First-principles data

DFT-r2SCAN gives an O atom (bonded to 2 Ga and 1 Zn; 3.72 Å from the defect) at interstitial H (charge -1; as a hydroxyl; nearest metals Ga at 2.5 Å, In at 2.6 Å, Zn at 2.8 Å, Zn at 2.9 Å and In at 3.1 Å) in a-InGaZnO4 (remark: such values missed their lab check; a learned potential made the glass; it may ionize in a larger cell; metals trap two of the electrons, and in HSE06 such forms are almost never as stable as charge +1) a quadrupole coupling C_Q of ¹⁷O of 4.63 MHz and a field-gradient asymmetry η of 0.84.